Rb$_2$CeAcS$_4$ in P2/m, No. 10 by r²SCAN+rVV10 → magnetic moment on the cerium atom 1.00 Bohr magnetons
Sr$_2$Ir$_2$O$_7$ in Fd$\bar{3}$m, No. 227 by DFT-r2SCAN → magnetic moment on the iridium atom 0.19 Bohr magnetons
CsNaPaBr$_6$ in P$\bar{3}$1c, No. 163 by r²SCAN+rVV10 → magnetic moment on the protactinium atom 0.97 Bohr magnetons
FePt$_5$ in P4/mmm, No. 123 by DFT-r2SCAN → magnetic moment on the iron atom 3.35 Bohr magnetons
Ti$_4$AuZn$_3$ in Pmma, No. 51 by DFT-r2SCAN → magnetic moment on the gold atom 0.08 Bohr magnetons
PuRbI₄ in C2/m, no. 12 by r²SCAN+rVV10 → magnetic moment on the plutonium atom 4.93 Bohr magnetons
Ba$_6$Co$_2$ON$_6$ in R$\bar{3}$, No. 148 by DFT-r2SCAN → magnetic moment on the barium atom 0.03 Bohr magnetons, magnetic moment on the cobalt atom 1.48 Bohr magnetons, magnetic moment on the oxygen atom 0.03 Bohr magnetons, magnetic moment on the nitrogen atom 0.19 Bohr magnetons
Rb$_2$MnSc$_2$S$_6$ in C2/m, No. 12 by DFT-r2SCAN → magnetic moment on the manganese atom 3.12 Bohr magnetons
Cr$_4$Ge$_2$CN in P$\bar{3}$m1, No. 164 by DFT-r2SCAN → magnetic moment on the carbon atom -0.07 Bohr magnetons, magnetic moment on the nitrogen atom 0.04 Bohr magnetons
TiVMnFe in P4mm by DFT-r2SCAN → magnetic moment on the titanium atom -0.96 Bohr magnetons, magnetic moment on the vanadium atom -1.70 Bohr magnetons, magnetic moment on the manganese atom 2.37 Bohr magnetons, magnetic moment on the iron atom 2.24 Bohr magnetons
PbPuF$_6$ in R$\bar{3}$m, No. 166 by r²SCAN+U → magnetic moment on the plutonium atom 3.52 Bohr magnetons
LiCeNp$_2$Se$_4$ in P2/m, No. 10 by DFT-r2SCAN → magnetic moment on the cerium atom 1.15 Bohr magnetons